{"formula": "monoclinic ZrO2", "sg": "P2_1/c", "case": "hydrogen interstitial defect next to a native oxygen interstitial, charge +1, at a 3-fold site of O, C1 symmetry, atom: the defect's H, with 1 O and 1 Zr as neighbours", "xc": "r2SCAN", "bond angle O-H-Zr [degrees]": 67, "distance H···O (to the nearest acceptor that the O-H faces) [Å]": 1.91, "distance O···O (to the nearest acceptor that the O-H faces) [Å]": 2.56, "angle O-H···O (to the nearest acceptor that the O-H faces) [degrees]": 121}